{"formula": "tetragonal Eu1 Gd1 Mg2", "sg": "P4/mmm, tetragonal", "xc": "r2SCAN", "reflectance dip wavelength [nm]": 460, "R_min at the reflectivity dip [%]": 44}
{"formula": "orthorhombic Ag1 In2 Y2", "sg": "Amm2, orthorhombic", "xc": "r2SCAN", "reflectance dip wavelength [nm]": 470, "R_min at the reflectivity dip [%]": 44}
{"formula": "orthorhombic Ba3 Ga9 Ni2", "sg": "Immm, orthorhombic", "xc": "r2SCAN", "reflectance dip wavelength [nm]": 400, "R_min at the reflectivity dip [%]": 48}
{"formula": "ScZr2Ru", "sg": "P4mm", "xc": "r2SCAN", "reflectance dip wavelength [nm]": 540, "R_min at the reflectivity dip [%]": 47}